Simulation summary

| compound | space group | functional | mean linear CTE (300–1000 K, r2SCAN) [10⁻⁶/K] | (∂P/∂T)_V at 300 K (r2SCAN) [MPa/K] | r2SCAN-calculated mean Grüneisen constant at 300 K | r2SCAN-calculated average linear thermal expansivity at T = 300 K [10⁻⁶/K] |
|---|---|---|---|---|---|---|
| Dy3SnSe2 | Immm | r2SCAN+rVV10, quasi-harmonic to first order | 11.3 | 2.45 | 1.55 | 11.0 |
| Ta3Te4Se2 | C2/m, monoclinic | r2SCAN+rVV10, quasi-harmonic to first order | 17.4 | 1.52 | 0.96 | 16.8 |
| Nb3Te4S2 | C2/m, monoclinic | r2SCAN+rVV10, quasi-harmonic to first order | 17.5 | 1.41 | 0.90 | 16.8 |